Calculated properties

Compound & Space group & Case & Method & Remark & Result & experiment \\
\hline
Bi2CrAlO6 & R3 & on the lattice of Bi2CrGaO6 & r²SCAN+rVV10 & - & maximum local spin moment 2.549 Bohr magnetons & - \\
V$_3$GaO$_6$ & R3 & - & HSE & - & maximum local spin moment 1.670 Bohr magnetons & - \\
CeHCl$_2$ & P6$_3$/mmc & - & r²SCAN+D3(BJ) & doubtful: the cell isn't fully relaxed & maximum local spin moment 0.930 Bohr magnetons & - \\
TiCrNiAl & F$\bar{4}$3m & - & LAK & - & maximum local spin moment 3.736 Bohr magnetons & - \\
SrVF$_6$ & R$\bar{3}$m & (11$\bar{2}$0) plane strained biaxially by -1% & GGA-PBEsol & - & maximum local spin moment 0.812 Bohr magnetons; E$_{strain}$ 0.655 meV/atom; ⟨σ$_∥$⟩ (tension positive) -0.924 GPa & - \\
CoSnCl5F & P1 & - & GGA-PBEsol & - & maximum local spin moment 2.436 Bohr magnetons & - \\
copper molybdate-III & - & (010) plane strained biaxially by -3% & HSE & not the ground state & maximum local spin moment 0.768 Bohr magnetons; E$_{strain}$ 12.62 meV/atom; ⟨σ$_∥$⟩ (tension positive) -6.138 GPa & - \\
MnGe$_2$I$_6$ & C2/m & in the unit cell of MgGe$_2$I$_6$ & HISS & - & maximum local spin moment 4.736 Bohr magnetons & - \\
Mg$_2$MnI$_6$ & C2/m & - & DSH & - & maximum local spin moment 4.802 Bohr magnetons & - \\
Ca2ScRuO6 & Fm-3m & - & rSCAN & not the ground state & maximum local spin moment 2.072 Bohr magnetons & - \\
MgV$_2$Br$_6$ & C2/m & in the unit cell of MgV$_2$Cl$_6$ & r²SCAN & - & maximum local spin moment 2.641 Bohr magnetons & - \\
AgCuF$_6$ & P312 & +3.6% [11$\bar{2}$0]/[1$\bar{1}$00] shear strain & WC & doubtful: a missing or small moment may come from starting with too little spin, or none & maximum local spin moment 0.000 Bohr magnetons & - \\
LiFeZrSnO$_6$ & R3 & - & WC & not the ground state & maximum local spin moment 3.790 Bohr magnetons & - \\
Cs$_2$VI$_3$F & Immm & +3% axial strain along [010] at fixed cross-section & r²SCAN & - & maximum local spin moment 2.465 Bohr magnetons; E$_{strain}$ 4.063 meV/atom; uniaxial stress (tension positive) 1.104 GPa & - \\
stannite-type Cu$_2$MnGeSe$_4$ & - & - & HSE & - & maximum local spin moment 4.554 Bohr magnetons & - \\
TiFe$_4$S$_4$ & I4/m & - & HSE & doubtful & maximum local spin moment 3.173 Bohr magnetons & - \\
SrPbFeNbO$_6$ & F$\bar{4}$3m & - & r²SCAN+SOC & not the ground state & maximum local spin moment 4.133 Bohr magnetons; maximum magnitude of the site-projected orbital moment 0.013 Bohr magnetons & - \\
Pb2MnTeO6 & Fm-3m & on the lattice of Ba2MnTeO6 & r²SCAN & - & maximum local spin moment 4.370 Bohr magnetons & - \\
CrFeF6 & R-3 & - & mTASK & not the ground state & maximum local spin moment 4.415 Bohr magnetons & - \\
MnSbO$_2$I & P2$_1$/m & in the unit cell of CdSbO$_2$I & LDA & - & maximum local spin moment 4.790 Bohr magnetons & - \\
CsVS2 & C2/c & - & v2-sregTM & - & maximum local spin moment 0.001 Bohr magnetons & - \\
MnS2 & R-3m & - & r²SCAN+rVV10 & - & maximum local spin moment 3.108 Bohr magnetons & MnS2 (Pa-3): ordered moment = 5 μB (for Mn, 4.2 K) \\
ZrVS$_4$ & P2/m & - & HISS & - & maximum local spin moment 1.117 Bohr magnetons & - \\
V$_3$GaO$_8$ & Cm & uniaxial strain ε = -1.2% along [010] & GGA-PBEsol & - & maximum local spin moment 0.710 Bohr magnetons; E$_{strain}$ 1.229 meV/atom; uniaxial stress (tension positive) -2.898 GPa & - \\